RPBE//rev-vdW-DF2 gives dissociation of adsorbed AlCl3F into AlCl2F* and Cl* on Al-terminated RuAl(100) an activation barrier from the adsorbed reactant of 0.15 eV. rev-vdW-DF2 predicts that the reaction Ti(N(CH3)2)2(HCl)(NH2)Cl* → Ti(N(CH3)2)2(NH2)Cl* + HCl* on N/Ti-terminated TiN(100) (remark: this method missed its lab check; freeing the products takes more than this barrier; only an estimate, as no saddle converged; a reactant or product has no intact minimum) has an activation barrier from the adsorbed reactant of 0.16 eV.